Within DFT-r2SCAN, an O atom (bonded to 2 Ga and 1 Zn; 2.53 Å from the defect) at interstitial H (charge -1; as a hydroxyl; nearest metals Ga at 2.4 Å, Zn at 2.4 Å, Zn at 2.5 Å, Ga at 3.0 Å and Ga at 3.4 Å) in amorphous Ga-Zn oxide (Ga:Zn = 2:1) (remark: not checked against measurements; a learned potential made the glass; metals trap two of the electrons; includes a lasting rearrangement of the glass; without the cell's charged background, about 0.2 eV higher per unit of positive charge; with the core hole its sign may differ) is found to have an O 1s BE shift (initial state only) vs. mean O BE of the defect-free film of -0.26 eV and a defect-induced initial-state shift in the O 1s binding energy of the same atom of -0.51 eV. An O atom (bonded to 3 In; 3.08 Å from the defect) at an O vacancy holding one H (charge +1; as H on metal; the missing O was bonded to 1 In and 2 Ga; nearest metals Ga at 1.7 Å, In at 2.2 Å, Ga at 2.4 Å, In at 3.2 Å and Ga at 3.6 Å) in In-Ga-O in the amorphous phase (In:Ga at. ratio 1:2) was studied in DFT-r2SCAN (remark: not checked against measurements; a learned potential made the glass; without the cell's charged background, about 0.2 eV higher per unit of positive charge; with the core hole its sign may differ), where its O 1s BE shift (initial state only) vs. mean O BE of the defect-free film equals -0.50 eV and its defect-induced initial-state shift in the O 1s binding energy of the same atom equals 0.03 eV. An O atom (bonded to 4 In; 3.04 Å from the defect) at an O vacancy (charge 0; the missing O was bonded to 3 In; nearest metals In at 1.8 Å, In at 1.9 Å, In at 2.2 Å, Zn at 3.4 Å and Zn at 3.5 Å) in In-Zn-O in the amorphous phase (In:Zn at. ratio 5:1) was studied in DFT-r2SCAN (remark: not checked against measurements; a learned potential made the glass; it may ionize in a larger cell; includes a lasting rearrangement of the glass; with the core hole its sign may differ), where its O 1s BE shift (initial state only) vs. mean O BE of the defect-free film equals 0.12 eV and its defect-induced initial-state shift in the O 1s binding energy of the same atom equals 0.10 eV. An O atom (of a hydroxyl; neighbours Zn at 1.99 Å (which has 4 O), Zn at 2.00 Å (5 O), Zn at 2.07 Å (5 O); H at 1.008 Å; 1.01 Å from the defect) at interstitial H (charge +1; as a hydroxyl; nearest metals Zn at 2.4 Å, Zn at 2.5 Å, Zn at 2.5 Å, Zn at 2.6 Å and Zn at 2.8 Å) in Ga-Zn-O in the amorphous phase (Ga:Zn at. ratio 1:5) was studied in DFT-r2SCAN (remark: not checked against measurements; a learned potential made the glass; includes a lasting rearrangement of the glass; without the cell's charged background, about 0.2 eV higher per unit of positive charge; with the core hole its sign may differ), where its O 1s BE shift (initial state only) vs. mean O BE of the defect-free film equals 0.05 eV and its defect-induced initial-state shift in the O 1s binding energy of the same atom equals 0.47 eV. An O atom (bonded to 1 In and 2 Ga; to 2 In and 1 Ga without the defect; 3.57 Å from the defect) at an O vacancy (charge +2; the missing O was bonded to 1 In and 2 Ga; nearest metals In at 1.9 Å, Ga at 2.5 Å, Ga at 2.6 Å, Ga at 3.0 Å and Ga at 3.3 Å) in a-InGaZnO (In:Ga:Zn = 2:3:1) was studied in DFT-r2SCAN (remark: not checked against measurements; a learned potential made the glass; without the cell's charged background, about 0.2 eV higher per unit of positive charge; with the core hole its sign may differ), where its O 1s BE shift (initial state only) vs. mean O BE of the defect-free film equals -0.27 eV and its defect-induced initial-state shift in the O 1s binding energy of the same atom equals 0.42 eV. An O atom (bonded to 1 Ga and 3 Zn; 3.29 Å from the defect) at an O vacancy (charge +2; the missing O was bonded to 4 Zn; nearest metals Zn at 2.1 Å, Zn at 2.6 Å, Zn at 2.8 Å, Zn at 2.9 Å and Ga at 3.5 Å) in a-InGaZnO (In:Ga:Zn = 1:3:6) was studied in DFT-r2SCAN (remark: not checked against measurements; a learned potential made the glass; without the cell's charged background, about 0.2 eV higher per unit of positive charge; with the core hole its sign may differ), where its O 1s BE shift (initial state only) vs. mean O BE of the defect-free film equals -0.19 eV and its defect-induced initial-state shift in the O 1s binding energy of the same atom equals 0.31 eV. Within DFT-r2SCAN, an O atom (bonded to 2 In and 2 Zn; 3.44 Å from the defect) at an O vacancy with one H 3.5 Å away (charge -1; as H on metal; the missing O was bonded to 1 In and 2 Ga; the metals nearest to the vacant site are In at 1.5 Å, Ga at 1.7 Å, In at 2.6 Å, Ga at 2.9 Å and Ga at 3.2 Å) in a-InGaZnO (In:Ga:Zn = 1:2:1) (remark: not checked against measurements; a learned potential made the glass; metals trap two of the electrons, and in HSE06 such forms are almost never as stable as charge +1; without the cell's charged background, about 0.2 eV higher per unit of positive charge; with the core hole its sign may differ) is found to have an O 1s BE shift (initial state only) vs. mean O BE of the defect-free film of -0.76 eV and a defect-induced initial-state shift in the O 1s binding energy of the same atom of -0.35 eV. An O atom (bonded to 1 In and 3 Zn; 2.88 Å from the defect) at interstitial H (charge -1; as a hydroxyl; nearest metals Zn at 2.3 Å, Zn at 2.5 Å, Zn at 2.5 Å, Zn at 2.5 Å and In at 2.8 Å) in amorphous In-Zn oxide (In:Zn = 1:5) was studied in DFT-r2SCAN (remark: not checked against measurements; a learned potential made the glass; it may ionize in a larger cell; metals trap two of the electrons, and in HSE06 such forms are almost never as stable as charge +1; includes a lasting rearrangement of the glass; without the cell's charged background, about 0.2 eV higher per unit of positive charge; with the core hole its sign may differ), where its O 1s BE shift (initial state only) vs. mean O BE of the defect-free film equals -0.39 eV and its defect-induced initial-state shift in the O 1s binding energy of the same atom equals -0.62 eV. Within DFT-r2SCAN, an O atom (bonded to 1 In and 2 Ga; 2.54 Å from the defect) at an O vacancy (charge 0; the missing O was bonded to 1 In, 1 Ga and 1 Zn; nearest metals Zn at 2.1 Å, In at 2.3 Å, Ga at 2.5 Å, Ga at 2.6 Å and Zn at 3.2 Å) in amorphous In-Ga-Zn oxide (In:Ga:Zn = 3:2:1) (remark: not checked against measurements; a learned potential made the glass; with the core hole its sign may differ) is found to have an O 1s BE shift (initial state only) vs. mean O BE of the defect-free film of 0.78 eV and a defect-induced initial-state shift in the O 1s binding energy of the same atom of 0.15 eV. An O atom (bonded to 3 Ga; 3.12 Å from the defect) at an O vacancy holding one H (charge +1; as H on metal; the missing O was bonded to 3 Ga; nearest metals Ga at 1.6 Å, Ga at 2.0 Å, Ga at 3.0 Å, Ga at 3.1 Å and Zn at 3.3 Å) in Ga-Zn-O in the amorphous phase (Ga:Zn at. ratio 5:1) was studied in DFT-r2SCAN (remark: not checked against measurements; a learned potential made the glass; includes a lasting rearrangement of the glass; without the cell's charged background, about 0.2 eV higher per unit of positive charge; with the core hole its sign may differ), where its O 1s BE shift (initial state only) vs. mean O BE of the defect-free film equals 0.51 eV and its defect-induced initial-state shift in the O 1s binding energy of the same atom equals -0.43 eV. An O atom (bonded to 1 Ga and 2 Zn; 3.97 Å from the defect) at interstitial H (charge +1; as a hydroxyl; nearest metals Zn at 2.4 Å, Zn at 2.5 Å, Zn at 2.5 Å, Ga at 3.0 Å and Zn at 3.0 Å) in Ga-Zn-O in the amorphous phase (Ga:Zn at. ratio 1:1) was studied in DFT-r2SCAN (remark: not checked against measurements; a learned potential made the glass; without the cell's charged background, about 0.2 eV higher per unit of positive charge; with the core hole its sign may differ), where its O 1s BE shift (initial state only) vs. mean O BE of the defect-free film equals -0.33 eV and its defect-induced initial-state shift in the O 1s binding energy of the same atom equals 0.07 eV. Within DFT-r2SCAN, an O atom (bonded to 3 Ga; 3.62 Å from the defect) at interstitial H (charge -1; as a hydroxyl; nearest metals Ga at 2.3 Å, Ga at 2.5 Å, Ga at 2.7 Å, Ga at 2.8 Å and Ga at 3.0 Å) in amorphous-phase Ga₂O₃ (remark: not checked against measurements; a learned potential made the glass; metals trap two of the electrons; includes a lasting rearrangement of the glass; without the cell's charged background, about 0.2 eV higher per unit of positive charge; with the core hole its sign may differ) is found to have an O 1s BE shift (initial state only) vs. mean O BE of the defect-free film of -0.28 eV and a defect-induced initial-state shift in the O 1s binding energy of the same atom of -0.25 eV.